crystal; symmetry; functional; remark; enthalpy of mixing ΔH_mix from the P4mm end members TaVSi2As2 and TaVSi2P2 [meV atom⁻¹]
VTaSi2AsP; No. 99; RPA@r2SCAN; -; 29.49
Ta2V2Si4AsP3; I4mm; r2SCAN+SOC; doubtful: it includes the strain energy of another functional's geometry; 17.37